{"compound": "Pt5Zn4Ga", "space_group": "P4/mmm", "system": "(101) surface, 8.4 Å film", "method": "DFT (r2SCAN)", "remark": "doubtful: the cells may differ in a second way, such as a distortion that only some of them made, so their differences needn't come from the stated change", "γ_surf [J/m^2]": 1.61}
{"compound": "B2 RhZn (110) surface", "system": "film thickness 6.3 Å", "method": "r2SCAN+SOC", "γ_surf [J/m^2]": 1.91}
{"compound": "ordered AlP0.4As0.4Sb0.2 (010) surface", "space_group": "Cm", "system": "film thickness 6.0 Å", "method": "HSE12s", "remark": "doubtful: it includes the strain energy of another functional's geometry", "γ_surf [J/m^2]": 0.88}
{"compound": "ordered In0.5Al0.5As0.5Sb0.5 (110) surface", "space_group": "Pmn2_1", "system": "film thickness 11.2 Å", "method": "DFT (r2SCAN)", "γ_surf [J/m^2]": 0.53}
{"compound": "Mn3Ni", "space_group": "P63/mmc", "system": "(0001) surface, 7.8 Å film", "method": "MEAM (force field)", "γ_surf [J/m^2]": 1.43}
{"compound": "RhNiCuZn", "space_group": "F-43m", "system": "(110) surface, 6.1 Å film", "method": "vdW-DF-cx", "remark": "doubtful: it includes the strain energy of another functional's geometry", "γ_surf [J/m^2]": 2.32}
{"compound": "NbMoGe4 (110) surface", "space_group": "C2/m", "system": "film thickness 9.3 Å", "method": "HSE03", "remark": "doubtful: it includes the strain energy of another functional's geometry", "γ_surf [J/m^2]": 1.78}
{"compound": "NbW2Mo8 (100) surface", "space_group": "C2/m", "system": "film thickness 5.6 Å", "method": "DFT (r2SCAN)", "γ_surf [J/m^2]": 3.79}
{"compound": "CdSbP (100) surface", "space_group": "C2", "system": "film thickness 4.4 Å", "method": "r2SCAN+SOC", "remark": "doubtful: it includes the strain energy of another functional's geometry", "γ_surf [J/m^2]": 0.42}
{"compound": "MgNi2Al (110) surface", "space_group": "Fm-3m", "system": "film thickness 8.3 Å", "method": "DFT (r2SCAN)", "γ_surf [J/m^2]": 1.50}
{"compound": "Np2Ni2In (100) surface", "space_group": "P4/mbm", "system": "film thickness 10.5 Å", "method": "DFT (r2SCAN)", "remark": "not the ground state; doubtful: it includes the strain energy of another functional's geometry", "γ_surf [J/m^2]": 1.52}
{"compound": "AgIn2PSe2 (100) surface", "space_group": "I-4m2", "system": "film thickness 4.2 Å", "method": "MACE-MPA-0 (machine-learned potential)", "γ_surf [J/m^2]": 0.32}
{"compound": "Ag2CuAl2 (010) surface", "space_group": "Imm2", "system": "film thickness 7.5 Å", "method": "PET-OMat-S (machine-learned potential)", "γ_surf [J/m^2]": 1.08}
{"compound": "ordered ZnS0.25Se0.5Te0.25 (11-20) surface", "space_group": "R3m", "system": "film thickness 10.0 Å", "method": "hybrid DFT (HSE06)", "γ_surf [J/m^2]": 0.27}
{"compound": "Ba2MgF6 (100) surface", "space_group": "I4/mmm", "system": "film thickness 4.0 Å", "method": "DFT (r2SCAN)", "γ_surf [J/m^2]": 0.47}
{"compound": "FeCoPt (11-20) surface", "space_group": "P-6m2", "system": "film thickness 6.1 Å", "method": "DFT (r2SCAN)", "γ_surf [J/m^2]": 2.01}